Calculated properties

compound	case	functional	remark	result
pristine TiN(100)	reaction MoCl5 → MoCl4* + Cl* at a full inhibitor layer of trichloro(propyl)silane (bound by Si(nPr)Cl3 → SiC3H7Cl2* + Cl*; 1.7 per nm²), less one molecule per cell,, supercell area 1.78 nm², p_gas = 10 Pa	transition-state theory on r2SCAN+rVV10	not checked against measurements; an unconfirmed saddle; its electronic state is in doubt; with estimated vibrations	Arrhenius activation energy for reaction from the adsorbed state (400 °C) 1.04 eV; log10 of the forward prefactor in s⁻¹ at 400 °C, with the adsorbed state as the initial state 13.2; log10 of the rate constant from the adsorbed state in s⁻¹ at 400 °C 5.4; decadic logarithm of the reverse reaction rate constant, k in s⁻¹, at 400 °C 5.8; log10(r_fwd / s⁻¹) per site at 400 °C, reverse reaction neglected 4.1
cluster of 2 Mo atoms on the bare RuAl(110) surface	lowest-energy structure found, unreacted with the surface	RPBE	the same calculation in r2SCAN+rVV10 missed its lab check	E_b = [n E_adatom/slab − E_cluster/slab − (n − 1) E_slab]/n 0.06 eV; binding energy of one atom to the rest of the adsorbed cluster, relative to an isolated adatom (positive if bound) 0.11 eV; energy per atom relative to the bulk metal 1.35 eV; binding energy per atom relative to free atoms (positive = bound) 4.31 eV
adsorbate-free Cu (111) facet	Cl atom (bonded to Al, and to Cu of the surface; one of 2 alike) of intact adsorbed AlCl3, adsorbate coverage of 1.14 per nm²	r2SCAN ΔSCF on r2SCAN+rVV10 geometries	its lab check passed, but had no case like this	Cl 2p3/2 binding energy (referenced to the Fermi level, calibrated to one measured line) 198.54 eV
a free-standing (211) film of 2 cation layers cut from antipolar orthorhombic (Pbca) ZrO2	indexed on a 10.1 × 5.3 × 5.1 Å cell, bare	r2SCAN+rVV10	the same calculation in HSE06 missed its lab check; it may have no barrier to the lower form; only metastable; the k-mesh can miss a band edge	ionisation energy from the bulk band edge (mean of both faces) 7.30 eV